Within DFT (PBE), an atomically thin sheet of molybdenum(IV) selenide (two layers, parallel, Se over Se) is found to have an ionization potential (IP) of 5.31 eV.
Within DFT-LDA, an atomically thin sheet of gallium monosulfide (two layers, parallel, S over Ga) is found to have an ionization potential (IP) of 6.12 eV.
A sheet of SnBiSbTe4 (two layers, parallel, Te over a deeper Te) was studied in DFT-LDA (remark: doubtful), where its ionization potential (IP) equals 5.02 eV.
An atomically thin sheet of platinic oxide was studied in HSE06@PBE, where its ionization potential (IP) equals 8.17 eV.
An atomically thin sheet of moly disulfide (two layers, turned 180°, S over S) was studied in MS2, where its ionization potential (IP) equals 5.86 eV.
Within RPBE+D3, an atomically thin sheet of Ga1 In1 S1 Se1 (two layers, parallel, Se over In) (remark: doubtful) is found to have an ionization potential (IP) of 6.24 eV.
An atomically thin sheet of Br1 Hf2 I1 N2 was studied in AM05 (remark: doubtful), where its ionization potential (IP) equals 5.23 eV.
Within HSE03, an atomically thin sheet of S1 Se1 Sn1 (two layers, parallel, S over S) (remark: doubtful) is found to have an ionization potential (IP) of 6.26 eV.
An atomically thin sheet of Bi2 S1 Te2 (two layers, parallel, Te over Te) was studied in r2SCAN+rVV10, where its ionization potential (IP) equals 5.53 eV.
An atomically thin sheet of gallium monotelluride was studied in PBE+D3, where its ionization potential (IP) equals 5.30 eV.
Within DFT-LDA, a sheet of HfSe2 (two layers, turned 180°, Se over a deeper Se) (remark: doubtful) is found to have an ionization potential (IP) of 5.46 eV.
An atomically thin sheet of ordered In0.5Ga0.5S was studied in PBE+D3 (remark: doubtful), where its ionization potential (IP) equals 6.17 eV.